DFT results

At the r2SCAN meta-GGA level, Al on Zn's site next to Li on Zn's site in wurtzite ZnO (P63mc) (charge 0, Cs symmetry, atom: the defect's Al, with 4 O as neighbours) shows a single-atom (Einstein) wavenumber (stiffest axis, with all other atoms held) of 530 cm-1, a single-atom (Einstein) wavenumber (middle axis, with all other atoms held) of 499 cm-1 and a single-atom (Einstein) wavenumber (softest axis, with all other atoms held) of 475 cm-1. At the r2SCAN meta-GGA level, the (B_Al–Si_Al) defect complex in wurtzite aluminum nitride (charge +1, C1 symmetry, atom: the defect's Si, with 4 N as neighbours) shows a single-atom (Einstein) wavenumber (stiffest axis, with all other atoms held) of 598 cm-1, a single-atom (Einstein) wavenumber (middle axis, with all other atoms held) of 539 cm-1 and a single-atom (Einstein) wavenumber (softest axis, with all other atoms held) of 530 cm-1.